At the r2SCAN+U fit to orders, Monte Carlo level, tetragonal potassium nickel cobalt fluoride (K2NiCoF6) (P4/mmm) shows a T_N (fit to magnetic configurations) of 167 K.

At the r²SCAN level, hexagonal silver antimonide (AgSb) (P6_3/mmc) shows a crystal density of 8.03 g/cm³, an E_compound − E_competing phases of 126 meV/atom, a cohesive energy of the solid of 2.58 eV/atom and a density of states at the Fermi level of 0.44 per eV per atom.